DFT results

Ta3Ca on amorphous SiO2 by r2SCAN (remark: a learned potential made the glass) -> EWF 3.095 eV, workfunction of the detached gate metal 2.646 eV, unrelaxed W_ad 2.181 J m⁻²
NbPtSi/aluminum phosphide (001) by r2SCAN with HSE06 band edges (remark: this method failed its lab check) -> n-SBH 0.90 eV, p-SBH 1.36 eV